Calculated properties

(111)-oriented silicon in which every top surface atom carries one H atom, etch step (*Si)3Si• + CH2F2(g) → (*Si)3SiF + CH2F(g) (the dangling bond taking F from CH2F2), periodic slab with a lateral area of 1.15 nm² by HSE06-D3(BJ)//r²SCAN+rVV10 (remark: its k-points omit Γ, so the gap may be too wide) → lowest unoccupied level of the slab (after the step, with any gaseous product gone, relative to vacuum) -3.66 eV